{"compound": "Mg4SnTe2Se3", "space_group": "Cm", "method": "r2SCAN", "remark": "doubtful: the cell and its end members may not have kept one structure", "energy of mixing from Mg4SnTe5 and Mg4SnSe5 in the Imm2 structure [meV/atom]": -2.517}